DFT results

formula; space group; method; result
SrFe₂In₉; P6/mmm; r2SCAN; "electric field gradient (EFG) Vzz at strontium nuclei -1.13 ×10²¹ V/m²; Sr quadrupolar asymmetry parameter ηQ 0.15; size of the Sr NMR quadrupolar coupling CQ 8.33 MHz; highest Sr NQR frequency 1.39 MHz; electric field gradient (EFG) Vzz at iron nuclei 4.53 ×10²¹ V/m²; Fe quadrupolar asymmetry parameter ηQ 0.17"
Cd(OH)₂; P3̄m1; r2SCAN+rVV10; "electric field gradient (EFG) Vzz at cadmium nuclei 5.21 ×10²¹ V/m²; Cd quadrupolar asymmetry parameter ηQ 0.00; electric field gradient (EFG) Vzz at oxygen nuclei 11.2 ×10²¹ V/m²; O quadrupolar asymmetry parameter ηQ 0.00; size of the O NMR quadrupolar coupling CQ 6.96 MHz; highest O NQR frequency 2.09 MHz"
Sr₂CaPd₄Sb₃; P4̄m2; r2SCAN; "electric field gradient (EFG) Vzz at strontium nuclei 2.34 ×10²¹ V/m²; Sr quadrupolar asymmetry parameter ηQ 0.13; size of the Sr NMR quadrupolar coupling CQ 17.3 MHz; highest Sr NQR frequency 2.88 MHz; electric field gradient (EFG) Vzz at calcium nuclei 3.52 ×10²¹ V/m²; Ca quadrupolar asymmetry parameter ηQ 0.00"
YMgRh; Pnma; r2SCAN; "electric field gradient (EFG) Vzz at yttrium nuclei 3.50 ×10²¹ V/m²; Y quadrupolar asymmetry parameter ηQ 0.14; electric field gradient (EFG) Vzz at magnesium nuclei -0.67 ×10²¹ V/m²; Mg quadrupolar asymmetry parameter ηQ 0.16; size of the Mg NMR quadrupolar coupling CQ 3.21 MHz; highest Mg NQR frequency 0.958 MHz"
Ba₃BiP; Pnma; r2SCAN+rVV10; "electric field gradient (EFG) Vzz at bismuth nuclei -11.8 ×10²¹ V/m²; Bi quadrupolar asymmetry parameter ηQ 0.04; size of the Bi NMR quadrupolar coupling CQ 120 MHz; highest Bi NQR frequency 20.0 MHz; electric field gradient (EFG) Vzz at phosphorus nuclei 1.28 ×10²¹ V/m²; P quadrupolar asymmetry parameter ηQ 0.58"
AgIn(SO₄)₂; R3̄; r2SCAN; "electric field gradient (EFG) Vzz at sulfur nuclei -3.34 ×10²¹ V/m²; S quadrupolar asymmetry parameter ηQ 0.00; size of the S NMR quadrupolar coupling CQ 5.61 MHz; highest S NQR frequency 2.81 MHz"
Zr₂Ni₂Zn₃; C2/m; r2SCAN; "electric field gradient (EFG) Vzz at zirconium nuclei -3.86 ×10²¹ V/m²; Zr quadrupolar asymmetry parameter ηQ 0.80; size of the Zr NMR quadrupolar coupling CQ 16.4 MHz; highest Zr NQR frequency 4.49 MHz; electric field gradient (EFG) Vzz at nickel nuclei 3.92 ×10²¹ V/m²; Ni quadrupolar asymmetry parameter ηQ 0.53"
BiMg₂MnO₆; R3; r2SCAN+U; "electric field gradient (EFG) Vzz at bismuth nuclei 11.9 ×10²¹ V/m²; Bi quadrupolar asymmetry parameter ηQ 0.00; size of the Bi NMR quadrupolar coupling CQ 121 MHz; highest Bi NQR frequency 20.2 MHz; electric field gradient (EFG) Vzz at manganese nuclei 0.31 ×10²¹ V/m²; Mn quadrupolar asymmetry parameter ηQ 0.00"
Ba₂SrAl₂Ge₂; Immm; r2SCAN; "electric field gradient (EFG) Vzz at germanium nuclei -1.83 ×10²¹ V/m²; Ge quadrupolar asymmetry parameter ηQ 0.21; size of the Ge NMR quadrupolar coupling CQ 8.67 MHz; highest Ge NQR frequency 1.44 MHz"
Fr₂Tl₃F₅; C2/m; r2SCAN; "electric field gradient (EFG) Vzz at francium nuclei 3.88 ×10²¹ V/m²; Fr quadrupolar asymmetry parameter ηQ 0.16"
MgZr₂Al₃; R3̄m; r2SCAN; "electric field gradient (EFG) Vzz at magnesium nuclei 0.45 ×10²¹ V/m²; Mg quadrupolar asymmetry parameter ηQ 0.00; size of the Mg NMR quadrupolar coupling CQ 2.18 MHz; highest Mg NQR frequency 0.654 MHz; electric field gradient (EFG) Vzz at zirconium nuclei -1.29 ×10²¹ V/m²; Zr quadrupolar asymmetry parameter ηQ 0.00"
ErCuO₃; Pbcm; r2SCAN; "electric field gradient (EFG) Vzz at copper nuclei -9.23 ×10²¹ V/m²; Cu quadrupolar asymmetry parameter ηQ 0.05; size of the Cu NMR quadrupolar coupling CQ 49.1 MHz; highest Cu NQR frequency 24.6 MHz"
NaRa₄B₃N₆; Im3̄m; r2SCAN; "electric field gradient (EFG) Vzz at sodium nuclei 0.00 ×10²¹ V/m²; electric field gradient (EFG) Vzz at radium nuclei -18.6 ×10²¹ V/m²; Ra quadrupolar asymmetry parameter ηQ 0.00; electric field gradient (EFG) Vzz at boron nuclei -3.36 ×10²¹ V/m²; B quadrupolar asymmetry parameter ηQ 0.00; size of the B NMR quadrupolar coupling CQ 3.30 MHz"
Cu₂GeTe₂S; Imm2; r2SCAN; "electric field gradient (EFG) Vzz at copper nuclei -2.63 ×10²¹ V/m²; Cu quadrupolar asymmetry parameter ηQ 0.33; size of the Cu NMR quadrupolar coupling CQ 14.0 MHz; highest Cu NQR frequency 7.13 MHz; electric field gradient (EFG) Vzz at germanium nuclei 6.80 ×10²¹ V/m²; Ge quadrupolar asymmetry parameter ηQ 0.99"
TlIF; P2₁/c; r2SCAN+rVV10; "electric field gradient (EFG) Vzz at fluorine nuclei 4.16 ×10²¹ V/m²; F quadrupolar asymmetry parameter ηQ 0.40"
Pr3Rh4Pb13; Pm-3n; r2SCAN; "electric field gradient (EFG) Vzz at rhodium nuclei 2.36 ×10²¹ V/m²; Rh quadrupolar asymmetry parameter ηQ 0.00"
ScHf₄Al; C2/m; r2SCAN; "electric field gradient (EFG) Vzz at scandium nuclei -2.26 ×10²¹ V/m²; Sc quadrupolar asymmetry parameter ηQ 0.72; size of the Sc NMR quadrupolar coupling CQ 12.0 MHz; highest Sc NQR frequency 2.43 MHz; electric field gradient (EFG) Vzz at aluminum nuclei 0.49 ×10²¹ V/m²; Al quadrupolar asymmetry parameter ηQ 0.15"
Li₂PbThSe₄; P2/m; r2SCAN+rVV10; "electric field gradient (EFG) Vzz at lead nuclei 6.21 ×10²¹ V/m²; Pb quadrupolar asymmetry parameter ηQ 0.24; electric field gradient (EFG) Vzz at thorium nuclei -12.8 ×10²¹ V/m²; Th quadrupolar asymmetry parameter ηQ 0.79; size of the Th NMR quadrupolar coupling CQ 965 MHz; highest Th NQR frequency 264 MHz"
CaAgAu₂Zn₂; P3̄m1; r2SCAN; "electric field gradient (EFG) Vzz at calcium nuclei -0.91 ×10²¹ V/m²; Ca quadrupolar asymmetry parameter ηQ 0.00; size of the Ca NMR quadrupolar coupling CQ 0.895 MHz; highest Ca NQR frequency 0.192 MHz; electric field gradient (EFG) Vzz at silver nuclei 3.23 ×10²¹ V/m²; Ag quadrupolar asymmetry parameter ηQ 0.00"
C₁₃H₈ClNO₄; Cc; r2SCAN+rVV10; "electric field gradient (EFG) Vzz at nitrogen nuclei -2.17 ×10²¹ V/m²; N quadrupolar asymmetry parameter ηQ 0.16; size of the N NMR quadrupolar coupling CQ 1.07 MHz; highest N NQR frequency 0.849 MHz; electric field gradient (EFG) Vzz at chlorine nuclei 35.2 ×10²¹ V/m²; Cl quadrupolar asymmetry parameter ηQ 0.16"
C₅H₁₂ClNO; P2₁/c; r2SCAN+rVV10; "electric field gradient (EFG) Vzz at oxygen nuclei -16.6 ×10²¹ V/m²; O quadrupolar asymmetry parameter ηQ 0.86; size of the O NMR quadrupolar coupling CQ 10.3 MHz; highest O NQR frequency 2.79 MHz; electric field gradient (EFG) Vzz at nitrogen nuclei 1.85 ×10²¹ V/m²; N quadrupolar asymmetry parameter ηQ 0.33"
CuFeCr4Se8; F-43m; r2SCAN; "electric field gradient (EFG) Vzz at copper nuclei 0.00 ×10²¹ V/m²; electric field gradient (EFG) Vzz at iron nuclei 0.00 ×10²¹ V/m²; electric field gradient (EFG) Vzz at chromium nuclei -0.51 ×10²¹ V/m²; Cr quadrupolar asymmetry parameter ηQ 0.00; size of the Cr NMR quadrupolar coupling CQ 1.86 MHz; highest Cr NQR frequency 0.930 MHz"
LiBa₄Y₂Cu₅O₁₄; Fmm2; r2SCAN; "electric field gradient (EFG) Vzz at lithium nuclei 0.07 ×10²¹ V/m²; Li quadrupolar asymmetry parameter ηQ 0.73; size of the Li NMR quadrupolar coupling CQ 0.063 MHz; highest Li NQR frequency 0.034 MHz; electric field gradient (EFG) Vzz at yttrium nuclei 2.45 ×10²¹ V/m²; Y quadrupolar asymmetry parameter ηQ 0.80"
TiVGa; P4/nmm; r2SCAN; "electric field gradient (EFG) Vzz at titanium nuclei 0.20 ×10²¹ V/m²; Ti quadrupolar asymmetry parameter ηQ 0.00; size of the Ti NMR quadrupolar coupling CQ 1.22 MHz; highest Ti NQR frequency 0.262 MHz; electric field gradient (EFG) Vzz at vanadium nuclei 1.67 ×10²¹ V/m²; V quadrupolar asymmetry parameter ηQ 0.00"